Computed values

the reaction CCHCH2CHCCH2CH2CHO* → CCHCH2CCCH2CH2CHO* + H* on Ru(0001) by optB88-vdW//rev-vdW-DF2 (remark: not checked against measurements) → reaction energy (each species adsorbed separately) -0.78 eV
reaction EtCpH* → (EtCp)* + H* on Ni/Si-terminated NiSi(010) (axes b < a < c), EtCpH: 1-ethylcyclopentadiene by r2SCAN+rVV10//rev-vdW-DF2 (remark: not checked against measurements) → reaction energy (each species adsorbed separately) -0.05 eV
CH2CCHCCH(ads) → CHCCHCCH(ads) + H(ads) on the Mo(110) surface by optB88-vdW//rev-vdW-DF2 (remark: not checked against measurements) → reaction energy (each species adsorbed separately) -0.65 eV
CH3C(ads) → CH2C(ads) + H(ads) on the Ni(111) surface by RPBE//rev-vdW-DF2 (remark: not checked against measurements) → reaction energy (each species adsorbed separately) 0.43 eV